{"formula": "gaseous PCl2(hmds)", "case": "name: (bis(trimethylsilyl)amino)dichlorophosphine", "xc": "ωB97M-V//ωB97X-D3(BJ)", "P(3p) character of the attached electron's orbital at the anion's equilibrium geometry [%]": 74, "Cl(3p) character of the attached electron's orbital at the anion's equilibrium geometry [%]": 14, "N(2p) character of the attached electron's orbital at the anion's equilibrium geometry [%]": 6, "RMS radius of the excess-electron orbital in the relaxed anion [angstrom]": 1.8}